Simulation summary

Task: estimate the HSE12 result for ZrW6B7 (space group P-1, no. 2) (two dopants in close proximity) (remark: doubtful: it includes the strain energy of another functional's geometry).
Answer: defect pairing energy (negative when pairing is favourable) 0.129 eV

Q: What does HSE give for Y3Ag3Al7Ge (space group Cm) (close pair) (remark: doubtful: it includes the strain energy of another functional's geometry)?
A: The defect pairing energy (negative when pairing is favourable) is 0.019 eV.

Q: What does r2SCAN+D3(BJ)-ATM give for Al25Te2P27 (space group Cm, no. 8) (two dopants in close proximity) (remark: doubtful)?
A: The defect pairing energy (negative when pairing is favourable) is -0.944 eV.

Task: estimate the DFT-LDA result for Ta2PTe7I2 (space group P1) (close pair) (remark: doubtful: it includes the strain energy of another functional's geometry).
Answer: defect pairing energy (negative when pairing is favourable) -0.311 eV

Task: estimate the PET-OMat-S (machine-learned potential) result for La2Nb25C27 (space group I4/mmm, no. 139) (middle pair).
Answer: defect pairing energy (negative when pairing is favourable) 0.671 eV

Q: What does HSE give for YHf5In8 (space group Cm) (middle pair) (remark: doubtful: it includes the strain energy of another functional's geometry)?
A: The defect pairing energy (negative when pairing is favourable) is -0.193 eV.

Q: What does GGA-PBEsol give for Nb2Sb12Te21 (space group R-3, no. 148) (far configuration) (remark: doubtful: it includes the strain energy of another functional's geometry)?
A: The defect pairing energy (negative when pairing is favourable) is 0.082 eV.

Task: estimate the HSE result for Ag4In2B2PSe7 (space group P1, no. 1) (two dopants in close proximity) (remark: doubtful: it includes the strain energy of another functional's geometry).
Answer: defect pairing energy (negative when pairing is favourable) -0.012 eV